Simulation summary

[GGA-PBE] Mo4AlCP2 (P-3m1), neutral Mo vacancy (next to 3 C), 32-atom cell, from the pure elements: formation energy E_f = 0.70 eV
[LAK] hexagonal B₄Co₆YZr (P6/mmm) (remark: doubtful: it includes the strain energy of another functional's geometry): energy of mixing ΔE_mix (reference states: YCo₃B₂ and ZrCo₃B₂, both in space group P6/mmm) = 3.555 meV/atom
[GGA-PBEsol] monoclinic Al₂Ge₂O₇ (C2/c), (001) facet, 13.7-Å-thick slab: VBM depth below vacuum = 7.90 eV
[GGA-PBEsol] CuSnO2 (P4/nmm), Li substituting for Cu, 25% Li: cell length a = 3.794 angstrom, c lattice constant = 9.056 angstrom, ⟨d⟩ from the doped site to its 4 NNs = 2.013 angstrom, lattice volume change on a per-atom basis = 2.900 %
[PBE+D3(BJ)] La2O3 (P6/mmm), neutral O vacancy, under +2% of biaxial strain in the (0001) plane, 30-atom cell, La-rich: formation energy E_f = 0.74 eV
[GFN1-xTB (tight binding)] monoclinic As₂Ga₆P₃Sb (Pm): bulk modulus B = 63 GPa
[PW91] orthorhombic GeNiPtSi (Pmn2₁), (100) facet, 5.3-Å-thick slab: N(E) within ~0.2 eV of E_F = 0.455 states/eV per atom
[LDA] cubic Ba₂NbO₆Zr (Fm3̄m) (remark: doubtful): N(E) within ~0.4 eV of E_F = 0.207 states/eV per atom
[PBE+D2] CdO, (110) film, about 14 Å thick: E_vac − E_CBM = 5.35 eV
[rev-vdW-DF2] trigonal AlScSe₃ (P3m1), atomically thin sheet, 1 layer thick: E_f = -1.23 eV atom⁻¹
[PBE+D3(BJ)] monoclinic Mo₃S₅Se (Cm): E_f = -0.95 eV atom⁻¹
[GGA-PBEsol] hexagonal Ge (P6₃/mmc), (0001) facet, 12.0-Å-thick slab (remark: doubtful): N(E) within ~0.2 eV of E_F = 0.467 states/eV per atom
[GGA-PBEsol] Sc2AlN3 (P-3m1), (10-10) surface, 10.7 Å film: E_vac − E_CBM = 3.02 eV
[AM05] orthorhombic ordered Hf₀.₅Zr₀.₅O₂ (Cmmm), (100) facet, 13.7-Å-thick slab: computed minimum direct energy gap = 3.617 eV
[GGA-PBE] trigonal C₆Si₅Sn (P3m1), neutral silicon vacancy (VSi) (site 5 of 5), supercell size: 36 atoms, reference: pure elements: formation energy E_f = 7.26 eV
[GGA-PBE] monoclinic ordered Hf₀.₆Ti₀.₄N (C2/m): bulk modulus B = 253 GPa